| crystal | symmetry | method | remark | energy of mixing from TiV5 and ZrV5 in the Cmmm structure [meV/atom] |
|---|---|---|---|---|
| ZrTiV10 | C2/m | r2SCAN | doubtful: the cell and its end members may not have kept one structure | 3.467 |